First-principles data

compound, space group, case, theory, remark, result
NiAl (nickel monoaluminide), Pm-3m, "O in an interstitial position, another low site, O next to 3 Al and 2 Ni, 1.47 Å from the nearest ideal Ni site", r²SCAN, -, shortest O-Al distance 1.82 Å; shortest O-Ni distance 1.89 Å
Al-terminated θ-CuAl2(110)/Al2-terminated θ-CuAl2(110) interface with 3.3 × 10¹⁴ O atoms/cm², -, "listed from the bottom up, close-packed rows parallel", r²SCAN, an idealized interface, shortest O-Al distance 1.88 Å; shortest O-Cu distance 3.07 Å